1. L12 Pt3Cd, (001)-plane biaxial strain: +1.6%: LDA density of states within about 0.2 eV of the Fermi level 0.889 states/eV per atom, mean Fermi velocity 4.428 10⁵ m/s, energy relative to the unstrained cell 4.569 meV/atom, mean in-plane stress, positive in tension 2.815 GPa
2. ordered AlP0.75As0.25 (P-4m2, tetragonal), (001)-plane biaxial strain: +2%: rSCAN energy relative to the unstrained cell 6.772 meV/atom, mean in-plane stress, positive in tension 2.542 GPa
3. BaPbW2O8 (I-4m2): r2SCAN+rVV10 volume 18.0 Å³ per atom
4. B19 TiPt: PET-OMat-S (machine-learned potential) (remark: without LO-TO splitting) highest zone-center phonon 237 cm⁻¹
5. CaGeP2 (I-42d): PBEsol calculated smallest direct gap 1.457 eV
6. ScInTe3 (Cmc21): r2SCAN+D3(BJ) volume 33.0 Å³ per atom
7. V3In (Cmmm, orthorhombic): HSE06 (remark: doubtful: the cell is unstable against strain in DFT) shear modulus (Hill average) 36.65 GPa, Young's modulus (Hill average) 101.9 GPa, Poisson's ratio (Hill average) 0.390, longitudinal speed of sound in a polycrystal 5.272 km/s, transverse speed of sound in a polycrystal 2.238 km/s, elastic Debye temperature 304.2 K
8. FeAu2Rh (I-4m2, tetragonal), at 4 GPa: PBEsol (remark: without LO-TO splitting) highest zone-center phonon 198 cm⁻¹
9. MgCdZn2O4 (I-42m, tetragonal): r²SCAN calculated band gap 1.33 eV
10. YPSe4 (P-1, triclinic), at 1.5 GPa: HSE06+D3 calculated band gap 1.96 eV
11. VNiAs (P-62m): r²SCAN volume 12.8 Å³ per atom
12. SrZn2GaSi (I4mm, tetragonal): r2SCAN+D4 density of states within about 0.2 eV of the Fermi level 0.230 states/eV per atom
13. Ga2PN (Pmc21): r²SCAN volume 15.4 Å³ per atom
14. HgMg3Te2Se2 (Cmm2, orthorhombic): MACE-MPA-0 (machine-learned potential) shear modulus (Hill average) 14.47 GPa, Young's modulus (Hill average) 38.43 GPa, highest zone-centre vibration of the computed cell 250.4 cm⁻¹, energy of mixing from HgMg3Se4 and HgMg3Te4 in the P-43m structure 9.876 meV/atom, Poisson's ratio (Hill average) 0.328, longitudinal speed of sound in a polycrystal 3.538 km/s
15. CaAgMgSi2 (I-4m2, tetragonal), keeping the CaAgZnSi2 lattice: PBEsol density of states within about 0.2 eV of the Fermi level 0.194 states/eV per atom
16. BeCdZn2S4 (Cm): r²SCAN lowest optical phonon at the zone centre (negative if imaginary) 58.77 cm⁻¹, mean electronic relative permittivity 5.361, long-wavelength refractive index (mean over directions) 2.315
17. ilmenite-type zinc metatitanate (R-3, rhombohedral), (0001)-plane biaxial strain: +2.4%: rigid-ion Morse (force field) energy relative to the unstrained cell 14.79 meV/atom, mean in-plane stress, positive in tension 9.208 GPa
18. CsSr2SbO (P4/mmm): vdW-DF-C09 formation energy -1.62 eV per atom
19. HgZn3SeTe3 (R3m, rhombohedral): SevenNet-l3i5 (machine-learned potential) bulk modulus 42 GPa
20. Ba4SiGeS4Se4 (Pm, monoclinic): r²SCAN static dielectric constant 11.6
21. InBiO3 (R-3, rhombohedral), at 2 GPa: r²SCAN lattice constant a 5.816 Å, lattice constant c 14.38 Å, density 8.796 g/cm³, mean distance to the nearest neighbour 2.179 Å, mean distance from the In site to its 6 nearest neighbours 2.200 Å
22. ordered Ba0.2Sr0.8O (C2/m, monoclinic): rigid-ion Morse (force field) bulk modulus 71 GPa
23. BaPtGa2 (R-3m, rhombohedral): r²SCAN formation energy -0.75 eV per atom
24. CdSn2I6 (C2/m), +1% uniaxial strain along [100], other dimensions held: rVV10 calculated smallest direct gap 1.851 eV
25. Y2ZrIn2 (Immm, orthorhombic): r²SCAN phonon-limited resistivity at 300 K 75.9 μΩ cm
26. LaPt2Si2 (I4/mmm, tetragonal): r2SCAN+rVV10 volume 18.2 Å³ per atom
27. SnZr2Se3S3 (P1, triclinic): MACE-MPA-0+D3(BJ) (machine-learned potential) lowest optical phonon at the zone centre (negative if imaginary) 52.90 cm⁻¹
28. Ba3SrO8 (Immm): PBEsol static dielectric constant 18.9
29. Ra2YMoO6 (Fm-3m, cubic): HSE06 Poisson's ratio (Hill average) 0.279, longitudinal speed of sound in a polycrystal 5.585 km/s, transverse speed of sound in a polycrystal 3.092 km/s, elastic Debye temperature 415.6 K
30. BaCaSr4In2O2 (I4/mmm, tetragonal): MACE-MPA-0 (machine-learned potential) formation energy -1.33 eV per atom
31. LaZnPO (R-3m, rhombohedral), uniaxial [11-20] strain of -1.5%: HSE06 lattice constant c 31.62 Å, density 5.676 g/cm³, mean distance to the nearest neighbour 2.409 Å, shortest distance from Zn to its first shell of neighbours 2.418 Å, longest distance from Zn to its first shell of neighbours 2.545 Å, mean transverse strain 0.396 %
32. In6PSb3As2 (C2, monoclinic): r²SCAN formation energy -0.29 eV per atom